Computed values

- orthorhombic Ta$_3$N$_5$, substitutional iridium on the tantalum site (Ir$_\text{Ta}$), on the 8f site with 6 N neighbours at a mean 2.09 Å: DD-RSH-CAM distance from the Ir atom to its nearest neighbour, N (charge +3) 1.96 Å, displacement of the Ir atom from the lattice site (charge +3) 0.10 Å, distance from the Ir atom to its nearest neighbour, N (charge +2) 1.98 Å, displacement of the Ir atom from the lattice site (charge +2) 0.25 Å, distance from the Ir atom to its nearest neighbour, N (charge -1) 2.02 Å, displacement of the Ir atom from the lattice site (charge -1) 0.07 Å